First-principles data

crystal & symmetry & system & functional & result \\
\hline
Ca1 Lu2 Te4 & P2/m, #10 & - & r2SCAN+rVV10 & volume 33 Å³/atom \\
Ca1 Li4 S2 Se1 & R-3m, #166 & temperature: 300, bands: hse06, carriers: holes, doping: 19 & phonons at Γ and the response to a field (r2SCAN) & static permittivity, as AMSET was given it 8.5; polar phonon's effective energy 47 meV \\